Calculated properties

* Cs2N2F (C2/m): r2SCAN meta-GGA maximum zone-center phonon frequency without the nonanalytic correction 1899 1/cm, frequency of the lowest-lying optical mode 50 1/cm, r.m.s. frequency √⟨ω²⟩ of the vibrational modes 508 1/cm
* Li4V2F9 (P-3c1): r2SCAN meta-GGA formation energy per atom -3.19 eV/atom